Relaxed structures from a DFT study of the aqueous cleavage of the Si-Ge bond of Si(OH)3-Ge(SiH3)3 (a cluster model of SiGe) by water; 3 further explicit waters

They can include metastable forms and fragments. Learned potentials proposed many of the starting structures.

The reactants' complex (1 Ge, 20 H, 7 O and 4 Si atoms, singlet), relaxed in B3LYP-D4 in a continuum of water:
32
pbc="F F F"
O 1.487 0.944 1.039
Si 0.216 -0.037 1.44
O -0.687 0.728 2.567
O 0.723 -1.411 2.179
Ge -1.046 -0.51 -0.54
Si -0.495 1.061 -2.251
Si -0.568 -2.709 -1.338
Si -3.376 -0.33 -0.045
O 2.711 -2.699 0.779
O -1.652 3.079 1.685
O 0.819 3.606 0.618
O 3.105 -0.347 -0.672
H 2.126 0.563 0.373
H -1.108 1.589 2.294
H 1.412 -1.946 1.716
H -1.255 0.785 -3.499
H 0.956 0.988 -2.566
H -0.809 2.446 -1.812
H 0.87 -2.831 -1.694
H -1.375 -3.025 -2.547
H -0.875 -3.722 -0.293
H -3.705 1.07 0.336
H -4.21 -0.7 -1.219
H -3.742 -1.22 1.088
H 3.038 -1.246 -0.277
H 3.471 -2.963 1.323
H -0.826 3.373 1.224
H 2.463 -3.498 0.287
H 1.138 2.677 0.701
H 0.812 3.785 -0.335
H 2.675 -0.416 -1.538
H -2.296 2.915 0.978

The products' complex (1 Ge, 20 H, 7 O and 4 Si atoms, singlet), relaxed in B3LYP-D4 in a continuum of water:
32
pbc="F F F"
O -0.368 1.544 -1.294
Si 0.743 0.797 -2.234
O 1.839 1.841 -2.848
O 1.478 -0.424 -1.426
Ge -1.42 -1.274 1.019
Si -1.158 -2.818 -0.787
Si -3.143 0.309 0.513
Si -1.993 -2.469 3.009
O 3.936 2.268 -1.175
O 0.433 2.198 1.261
O -0.028 0.203 -3.549
O 2.693 0.725 0.755
H 1.941 1.26 1.103
H 2.643 2.028 -2.296
H 1.94 -0.177 -0.59
H -2.24 -3.837 -0.718
H -1.264 -2.134 -2.101
H 0.149 -3.52 -0.713
H -2.811 1.65 1.059
H -4.421 -0.138 1.13
H -3.358 0.423 -0.952
H -3.267 -3.208 2.805
H -0.935 -3.451 3.368
H -2.173 -1.538 4.156
H 3.638 1.722 -0.41
H 4.756 1.85 -1.481
H -0.089 -0.54 1.266
H 0.504 3.142 1.472
H -0.818 -0.341 -3.408
H 3.087 0.277 1.518
H -0.117 1.801 -0.376
H -0.174 1.83 1.924

An intermediate (1 Ge, 20 H, 7 O and 4 Si atoms, singlet), relaxed in B3LYP-D4 in a continuum of water:
32
pbc="F F F"
O 0.603 1.235 2.462
Si -0.266 0.318 1.283
O -1.244 -0.551 2.329
O -0.886 1.709 0.56
Ge 1.642 -0.708 0.242
Si 2.533 0.871 -1.318
Si 3.403 -1.146 1.798
Si 1.174 -2.734 -0.934
O -1.37 -0.668 -0.091
O -4.011 -0.167 0.026
O -1.341 0.196 -2.632
O -2.893 2.014 -1.241
H 1.074 0.735 3.143
H -1.114 -0.313 3.259
H -0.568 2.521 0.982
H 2.797 2.173 -0.647
H 1.574 1.12 -2.429
H 3.81 0.4 -1.92
H 4.568 -1.772 1.115
H 2.954 -2.07 2.874
H 3.871 0.111 2.444
H 0.372 -2.477 -2.159
H 0.413 -3.678 -0.072
H 2.432 -3.414 -1.349
H -1.24 -0.385 -1.039
H -2.353 -0.576 0.058
H -4.35 0.052 0.908
H -3.848 0.701 -0.41
H -1.901 0.966 -2.386
H -0.499 0.577 -2.925
H -3.166 2.934 -1.368
H -2.17 2.026 -0.564

An intermediate (1 Ge, 20 H, 7 O and 4 Si atoms, singlet), relaxed in B3LYP-D4 in a continuum of water:
32
pbc="F F F"
O 2.54 -1.093 -0.174
Si 2.002 -1.783 -1.554
O 0.966 -3.009 -1.287
O 1.208 -0.701 -2.511
Ge 0.192 0.824 1.404
Si 0.249 2.385 -0.437
Si -2.046 1.409 2.081
Si 1.331 2.248 2.98
O 3.288 -2.31 -2.409
O -0.738 -2.345 0.748
O -1.493 -0.502 -2.728
O -2.613 -1.368 -0.696
H 1.864 -0.669 0.408
H 0.328 -2.9 -0.542
H 1.634 0.145 -2.722
H 1.539 2.32 -1.193
H -0.812 2.098 -1.453
H 0.072 3.831 -0.092
H -2.413 0.845 3.417
H -2.379 2.866 2.163
H -3.065 0.842 1.136
H 2.78 2.403 2.642
H 1.311 1.685 4.366
H 0.809 3.644 3.118
H -1.903 -1.796 -0.089
H 3.922 -2.911 -1.991
H -0.97 -2.914 1.501
H -0.326 -1.525 1.129
H -2.117 -0.977 -1.57
H -1.667 0.451 -2.799
H -0.508 -0.58 -2.648
H -2.984 -0.612 -0.2
